a mean-field microkinetic model on rev-vdW-DF2 (worse than guessing on published processes) gives thermal ALD of nickel films on Ni(111) from NiCl2, with N2H4 as the second reactant (doses: 10 Pa for 2 s then 100 Pa for 10 s, with 5 s purges) (remark: this model missed its lab check; growth may be false or begin too cold, as the functionals may put it too far downhill; saturation is unsure, as dense layers rebuild the surface; the precursor would condense; the film may be impure; near this end, growth may be false, as a reactant would probably just condense) a low-temperature edge of the ALD window for temperatures scanned from 50 to 400 °C of 300 °C.

a mean-field microkinetic model on rev-vdW-DF2 (worse than guessing on published processes) gives the Cu(hfac)(vtms) plus H2O2 thermal ALD route to Cu on Cu(111), precursor dosed first (doses: 10 Pa for 2 s then 100 Pa for 10 s, with 5 s purges, hfac: hexafluoroacetylacetonate, vtms: vinyltrimethylsilane, SiC5H12) (remark: this model missed its lab check; a ligand's loss in the gas isn't simulated, so a lack of growth or a window may be false; the model has no sink for the precursor's carbon, so any that stays limits growth; saturation is unsure, as dense layers rebuild the surface; rests on which adsorbates are assumed to crowd each other; the precursor may go on decomposing, so the real window may end far lower; the film may be impure) a low-temperature edge of the ALD window for temperatures scanned from 50 to 400 °C of 225 °C.

a mean-field microkinetic model on optB88-vdW//rev-vdW-DF2 (worse than guessing on published processes) gives thermal atomic layer deposition of iridium from Ir(cod)Cp and O2 on the Ir(211) surface (doses: 10 Pa for 2 s then 100 Pa for 10 s, with 5 s purges, cod: 1,5-cyclooctadiene) (remark: this model missed its lab check; every site acts as a step edge in the model; the precursor already loosens a ligand as it lands; the model has no sink for the precursor's carbon, so any that stays limits growth; crowding rests on a rough rule) a low-temperature edge of the ALD window for temperatures scanned from 50 to 400 °C of 225 °C.

a mean-field microkinetic model on rev-vdW-DF2 (worse than guessing on published processes) gives W-on-W(110) thermal ALD, Cp2WH2 pulse then H2O2 pulse (doses: 10 Pa for 2 s then 100 Pa for 10 s, with 5 s purges) (remark: this model missed its lab check; the precursor already loosens a ligand as it lands; the model has no sink for the precursor's carbon, so any that stays limits growth; saturation is unsure, as dense layers rebuild the surface; rests on which adsorbates are assumed to crowd each other; the precursor may go on decomposing, so the real window may end far lower; the film may be impure) a low-temperature edge of the ALD window for temperatures scanned from 50 to 400 °C of 300 °C.

a mean-field microkinetic model on rev-vdW-DF2 (worse than guessing on published processes) predicts that ABC-type thermal ALD of Pt on Pt(111) (A = Pt(CH2CHCH2)2, B = O2, C = CH3OH) (doses: 10 Pa for 2 s then 100 Pa for 10 s then 100 Pa for 10 s, with 5 s purges) (remark: this model missed its lab check; depends on steps whose barriers are unknown; the precursor already loosens a ligand as it lands; the model has no sink for the precursor's carbon, so any that stays limits growth; rests on which adsorbates are assumed to crowd each other; the precursor may go on decomposing, so the real window may end far lower; the film may be impure; near this end, growth that counts as self-limited may still rise with the dose) has a low-temperature edge of the ALD window for temperatures scanned from 50 to 400 °C of 250 °C.

a mean-field microkinetic model on r²SCAN+rVV10//rev-vdW-DF2 (worse than guessing on published processes) gives thermal ALD of NiSi on Ni/Si-terminated NiSi(010) (axes b < a < c) from Ni(tmeda)Cl2, then SiH2Cl2 (doses: 10 Pa for 2 s then 100 Pa for 10 s, with 5 s purges, tmeda: tetramethylethylenediamine) (remark: this model missed its lab check; growth from the precursor alone may be false; the model has no sink for the precursor's carbon, so any that stays limits growth; some by-products' volatility is assumed; the precursor may be bound too weakly, as this method favours another spin; saturation is unsure, as dense layers rebuild the surface; a dose's limit may be the assumed depth at some temperatures; near this end, the deposit may be partly another silicide or the metal) a low-temperature edge of the ALD window for temperatures scanned from 50 to 400 °C of 100 °C.

a mean-field microkinetic model on r²SCAN+rVV10//rev-vdW-DF2 (worse than guessing on published processes) gives thermal ALD of TaN on N-terminated ε-TaN(10-11) from TaI5, then NH3, then H2 (doses: 10 Pa for 2 s then 100 Pa for 10 s then 100 Pa for 10 s, with 5 s purges) (remark: this model missed its lab check; the model lacks some of a nitride's states, so a lack of growth may be false; a dose's limit may be the assumed depth at some temperatures) a low-temperature edge of the ALD window for temperatures scanned from 50 to 400 °C of 375 °C and a high-temperature end of the ALD window for a scan from 50 to 400 °C of 375 °C.